CsPbI₂Cl [P4/mmm] / PET-OMAD-S (machine-learned potential) (remark: doubtful: the cell and its end members may not have kept one structure) / energy of mixing from CsPbCl3 and CsPbI3 in the Pm-3m structure: 4.528 meV/atom
CsPbICl₂ [P4/mmm] / r2SCAN meta-GGA (remark: doubtful: the cell and its end members may not have kept one structure) / energy of mixing from CsPbCl3 and CsPbI3 in the Pm-3m structure: 15.42 meV/atom